Calculated properties

Task: estimate the PET-MAD result for hexagonal Co₃Ni (0001) [P6₃/mmc].
Answer: adsorption energy of whole H2O by a learned potential, which relaxed the structures -0.55 eV